Calculated properties

Compound & Space group & Case & Theory & Remark & IP [eV] \\
\hline
monoclinic Nd4N2Se3 (20-1) surface & C2/m & - & DFT-r2SCAN & 4f levels left out & 5.20 \\
Cu2GeI4 & P2/m & (001) surface & optB86b-vdW & - & 5.42 \\
trigonal ZrLi2N2 (0001) surface & P-3m1 & - & r2SCAN+rVV10 & - & 2.50 \\
orthorhombic Be2ZnO3 (130) surface & Cmc21 & - & DFT-r2SCAN & - & 6.30 \\
rhombohedral PbLiF3 (11-20) surface & R3m & - & DFT-r2SCAN & - & 7.76 \\
PbFCl-type LaSeF (001) surface & P4/nmm & - & r2SCAN+rVV10 & - & 6.44 \\
orthorhombic GeI2 (001) surface & Pmmn & - & r2SCAN+D4 & - & 5.99 \\
rhombohedral Pd2TlS3 (0001) surface & R-3m & - & r2SCAN+rVV10 & - & 5.30 \\
trigonal MoBS3 (0001) surface & P-3m1 & - & r2SCAN+rVV10 & - & 5.50 \\
cubic Co2ZnO4 (100) surface & Fd-3m & ISPIN = 1 & DFT-r2SCAN & - & 5.11 \\
cubic RuCaK2H6 (111) surface & Fm-3m & - & r2SCAN+rVV10 & - & 2.13 \\
triclinic TaNa3I2F6 (001) surface & P-1 & - & r2SCAN+rVV10 & - & 6.45 \\
rhombohedral Cd3Hg2Cl10 (0001) surface & R-3m & - & r2SCAN+rVV10 & - & 8.33 \\
rhombohedral Pa3O4N2Br (0001) surface & R-3m & - & DFT-PBE & - & 6.92 \\
trigonal Sc2O2S (01-11) surface & P-3m1 & - & r2SCAN+rVV10 & - & 5.55 \\
cooperite (PtS) & - & (101)-oriented surface & r2SCAN+rVV10 & - & 5.66 \\
TlCaI3 & Cmcm & (010) surface & r2SCAN+rVV10 & - & 5.85 \\
tetragonal CrBaO4 (110) surface & I-42m & ISPIN = 1 & r2SCAN+rVV10 & - & 7.19 \\
α-MgCl2 (0001) surface & - & - & r2SCAN+rVV10 & - & 8.47 \\
delafossite AgScO2 & R-3m & (0001) surface & r2SCAN+rVV10 & - & 4.01 \\
rock salt YN (100) surface & - & - & DFT-PBE & - & 3.23 \\
NaBaP & P-62m & (10-10) surface & r2SCAN+rVV10 & - & 2.45 \\
monoclinic Cu4RbCsO3 (001) surface & C2/m & - & r2SCAN+rVV10 & - & 2.08 \\
Th(NH2)N & P21 & (100) surface & r2SCAN+rVV10 & - & 4.09 \\
orthorhombic InCl (010) surface & Cmcm & - & r2SCAN+rVV10 & - & 4.28 \\
rhombohedral Al2SeS2 (0001) surface & R-3m & - & r2SCAN+rVV10 & - & 6.62 \\
RbLi2Sb & Fm-3m & (111) surface & r2SCAN+rVV10 & - & 1.66 \\
CdI2-type MgI2 & P-3m1 & (0001) surface & r2SCAN+rVV10 & - & 6.71 \\
tetragonal BeCsPS4 (100) surface & I-4 & - & r2SCAN+rVV10 & - & 5.85 \\
cubic Ca3SiO (110) surface & Pm-3m & - & DFT-r2SCAN & - & 1.78 \\
monoclinic AlBiBa3O3 (001) surface & P21/m & - & r2SCAN+rVV10 & - & 3.41 \\
monoclinic CdHgO2 (11-1) surface & C2/m & - & r2SCAN+rVV10 & - & 5.46 \\